Computed values

formula & system & functional & remark & polar displacement of the cations relative to the anions in the film's middle (in-plane magnitude) [Å] & polar displacement of the cations relative to the anions in the film's middle (out-of-plane magnitude) [Å] \\
\hline
slab model of the antipolar orthorhombic Pbca HfO$_2$ (210) surface (free-standing, 5 cation layers) & indices in the a, b, c = 10.0, 5.2, 5.0 Å setting, adsorbate-free & r2SCAN+rVV10 & not checked against measurements & 0.020 & 0.006 \\
a free-standing (001) film of 3 cation layers cut from α-PbO2-type (Pbcn) GeO2 & indexed on a 4.3 × 5.3 × 4.8 Å cell, bare & r2SCAN+rVV10 & not checked against measurements; it may have no barrier to the lower form; only metastable & 0.134 & 0.000 \\
unsupported (010) nanosheet comprising 6 cationic layers of m-ZrO$_2$ (P21/c) & in-plane cell optimized, areas taken as A$_0$ (as cut), no surface passivation & r2SCAN+rVV10 & not checked against measurements & 0.036 & 0.000 \\
unsupported ($\bar{1}$01) nanosheet comprising 8 cationic layers of m-Hf$_{0.5}$Zr$_{0.5}$O$_2$ (P21/c) & alternately stacked hafnium and zirconium planes, uncoated & r2SCAN+rVV10 & not checked against measurements & 0.043 & 0.000 \\
free-standing (110) film of 5 cation layers cut from zinc blende (F-43m) AlN & indices in the a, b, c = 4.4, 4.4, 4.4 Å setting, adsorbate-free & r2SCAN+rVV10 & not checked against measurements & 0.037 & 0.000 \\
a free-standing (110) film of 4 cation layers cut from rutile (P42/mnm) TiO2 & at +2% biaxial strain, bare & r2SCAN+rVV10 & not checked against measurements & 0.094 & 0.000 \\
a free-standing (110) film of 3 cation layers cut from zinc blende (F-43m) GaN & indexed on a 4.5 × 4.5 × 4.5 Å cell, bare & r2SCAN+rVV10 & not checked against measurements & 0.129 & 0.000 \\
substrate-free film of 4 cation layers cut parallel to (001) from crystalline SnO$_2$ of the α-PbO$_2$ structure type (Pbcn) & indices in the a, b, c = 4.7, 5.7, 5.2 Å setting, adsorbate-free & r2SCAN+rVV10 & not checked against measurements; it may have no barrier to the lower form; only metastable & 0.033 & 0.001 \\
free-standing (001) nanosheet of β-Ga$_2$O$_3$ (C2/m) containing 4 layers of cations & indices in the a, b, c = 12.2, 3.0, 5.8 Å setting, adsorbate-free & r2SCAN+rVV10 & not checked against measurements; it may have no barrier to the lower form; only metastable & 0.059 & 0.030 \\